DFT results

According to HSE06, Cs3Ag3As2 (space group R-3m, no. 166) has a C44 of 8.08 GPa, a ν (Hill average) of 0.337, a polycrystalline P-wave velocity of 2.291 km/s, a polycrystalline transverse sound velocity of 1.137 km/s and a Debye temperature from elastic wave velocities of 117.0 K.

At the HSE06 level, Al substituting for Si (site 2 of 4) in TaW4Ge2Si8 (space group I4/mmm) (12.5% Al) shows a density of electronic states g(E) within roughly 0.4 eV on either side of the Fermi level of 0.190 states/eV per atom.